Simulation summary

Re₂Al (space group I4/mmm), Al vacancy defect by r2SCAN => point-defect relaxation volume from a 96-site supercell calculation -2.7 Å3